First-principles data

unsupported 6-cation-layer (001) slab cleaved from ferroelectric o-Hf0.5Zr0.5O2 (Pca21), [001] polar axis, alternating Hf/Zr cation planes, OH⁻ adsorption on the positive face and H⁺ adsorption on the negative face, 3 of each per 53 Å² (1×2) cell; PBEsol on r2SCAN+rVV10 geometries (remark: not checked against measurements; includes the effect of the field from its faces' net charge); excess energy per surface area (mean of both faces, relative to the crystal and free H2O at 0 K) 0.748 J/m²; energy relative to the bulk monoclinic (P21/c) phase and free H2O at 0 K 261.6 meV per cation